{"formula": "SnPb₃Te₄", "sg": "P4/mmm", "case": "V_Te, Wyckoff 1d, x = 0.5, y = 0.5, z = 0.5", "xc": "DD-RSH-CAM", "remark": "further charges may be stable", "(+2/0) defect level above the top of the valence band [eV]": 0.25, "(+2/0) defect level below the bottom of the conduction band [eV]": 0.21}
{"formula": "WSrBa₂O₆", "sg": "R-3", "case": "F_O", "xc": "r2SCAN with HSE06 band edges", "remark": "further charges may be stable", "E_ZPL (hole capture, initial charge 0) [eV]": 3.75, "reorganization energy for hole capture by the q = 0 defect [eV]": 1.06, "average phonon energy ⟨ħω⟩ for hole trapping at a defect of charge 0 [meV]": 73, "crossing-point barrier for nonradiative multiphonon hole capture by the center in charge state 0 [eV]": 1.71, "peak emission energy Eem for hole capture at charge 0 (if radiative) [eV]": 2.69, "300 K emission peak width (FWHM) for capture of a VBM hole by the 0 charge state [eV]": 0.69}
{"formula": "Ca3PI3", "sg": "I4132", "case": "(100) surface, ending in Ca over CaPI3, from the bulk band edges", "xc": "r2SCAN+rVV10", "IP [eV]": 5.1}
{"formula": "LiGe₂N₃", "sg": "Cmc2₁", "case": "(110) surface plane, LiGeN termination above N, from the bulk band edges", "xc": "HSE06", "IP [eV]": 6.5}
{"formula": "MgGe₂O₅", "sg": "P-1", "case": "Al_Ge, Wyckoff site 1b, x = 0, y = 0, z = 0.5", "xc": "r2SCAN with HSE06 band edges", "remark": "further charges may be stable", "full width at half maximum of the emission band at 300 K for electron capture at charge 0 [eV]": 0.72}
{"formula": "AlN", "case": "O migration by the vacancy mechanism, wurtzite, on N's site, paired with a vacancy of N, charge +2", "xc": "HSE06", "remark": "The guest and the vacancy have formal charges of one sign, so they may repel, and be kept together only by the definition; this method missed its lab check", "migration energy within the (0 0 1) plane [eV]": 4.61}
{"formula": "ZB gallium arsenide", "case": "Cu_Ga, at the allowed chemical potentials that minimize its formation energy", "xc": "r2SCAN with HSE06 band edges", "remark": "further charges may be stable", "formation energy (EF = Eg/2) [eV]": 0.74}
{"formula": "Ga₂GeS", "sg": "I-42d", "case": "(110) surface plane, Ga₂GeS termination above Ga₂GeS", "xc": "r2SCAN", "Δz of surface Ga (positive away from the slab center) [angstrom]": -0.42, "Δz of surface Ge (positive away from the slab center) [angstrom]": 0.50, "Δz of surface S (positive away from the slab center) [angstrom]": -0.05}
{"formula": "SbP₅", "sg": "Cm", "xc": "r2SCAN+rVV10", "energy of exfoliation [meV/Å²]": 16.9, "exfoliation energy [meV atom⁻¹]": 71, "interlayer binding energy for an energetically more favourable stacking [meV/Å²]": 20.2, "vacuum level shift ΔE_vac across the layer [eV]": 0.35}
{"formula": "Cu₂CaF₉", "sg": "P321", "case": "(01-12) surface plane, CuF₂ termination above F", "xc": "r2SCAN", "remark": "The electron affinity lies outside the usual range, so it may be wrong", "surface energy [J/m²]": 0.4}
{"formula": "tetragonal strontium titanate", "case": "diffusion of oxygen-site nitrogen via oxygen vacancies, singly positive", "xc": "HSE06", "remark": "The test that the top is a first-order saddle didn't settle", "ΔEm for 3D migration [eV]": 1.43, "highest transition-state energy among solute hops [eV]": 1.44}
{"formula": "CuRh₃Mg₄", "sg": "I4/mmm", "case": "(100) surface plane, CuRh3Mg4 termination above CuRh3Mg4", "xc": "r2SCAN", "WF [eV]": 4.2}
{"formula": "Ba₄Si₂Te₅Se₃", "sg": "P1", "case": "(100) surface plane, Te (out of TeSe) termination above Ba₂SiTe₂, from the bulk band edges", "xc": "r2SCAN+rVV10", "conduction band minimum below the vacuum level [eV]": 3.7}
{"formula": "CsCl-type CdYb", "xc": "r2SCAN", "nearest-neighbour bond length d(Yb–Cd) [angstrom]": 3.24}
{"formula": "Ir₃Co₅", "sg": "C2/c", "case": "V_Ir⁰, 4e site (0, 0.54, 0.25), under Ir-rich conditions", "xc": "r2SCAN", "defect formation energy (no ionic relaxation) [eV]": 2.00, "total magnetic moment change ΔM [Bohr magnetons]": 1.4}
{"formula": "AlIrFeTi", "sg": "F-43m", "case": "Ge_Al", "xc": "r2SCAN with HSE06 band edges", "(+1/0) defect level above the top of the valence band [eV]": 1.62, "(+1/0) defect level below the bottom of the conduction band [eV]": 0.00}
{"formula": "α-alumina", "case": "(Cl_O + Y_Al) complex", "xc": "HSE06", "remark": "the host may rearrange around Cl_O–Y_Al(-1)", "(+1/−1) defect level above the top of the valence band [eV]": 7.90, "(+1/−1) defect level below the bottom of the conduction band [eV]": 0.21}
{"formula": "Zn₂CuCa₂P₃", "sg": "P6₃/mmc", "case": "Mg_Cu", "xc": "HSE06", "(+1/0) defect level above the top of the valence band [eV]": 0.86, "(+1/0) defect level below the bottom of the conduction band [eV]": 0.02}
{"formula": "RhTi", "sg": "P4/mmm", "case": "(001) surface plane, Rh termination above Ti", "xc": "r2SCAN", "WF [eV]": 4.5}
{"formula": "C₈H₁₀K₂N₂Zn", "sg": "C2/c", "case": "(010) surface plane, 2 H termination above a half layer of H and 2 C", "xc": "r2SCAN+rVV10", "scalar surface stress ½ Tr f (positive if tensile) [N/m]": 0.0}
{"formula": "alpha-spodumene (AlLiSi₂O₆)", "case": "F_O, 8f (0.13, 0.27, 0.7), growth conditions giving the lowest defect formation energy", "xc": "r2SCAN with HSE06 band edges", "formation energy (EF = Eg/2) [eV]": 0.50}
{"formula": "ordered zinc-blende GaInAs₂", "case": "diffusion of interstitial nitrogen, net charge 0, unpaired electrons: 1", "xc": "RPA+ on r2SCAN's orbitals", "remark": "In r2SCAN, at the highest saddle, a mostly filled level lies 0.45 eV above the host's conduction edge, so with that method's gap the defect may not hold this charge there; The program warned of lost_moment", "migration energy within the (0 0 1) plane [eV]": 0.78}
{"formula": "carbon (C)", "sg": "Fd-3m", "case": "(Be_C + Cᵢ) complex", "xc": "r2SCAN", "remark": "Be_C–C_i(+2) has rearranged away from the named sites", "complex binding energy (Be_C⁺¹ + Cᵢ⁺¹ ⇌ (Be_C–Cᵢ)⁺², energy released on pairing) [eV]": 9.87}
{"formula": "ZnInGaO4", "sg": "R3m", "case": "Sr on In's site", "xc": "DD-RSH-CAM", "remark": "further charges may be stable", "full width at half maximum of the emission band at 300 K for electron capture at charge 0 [eV]": 0.65}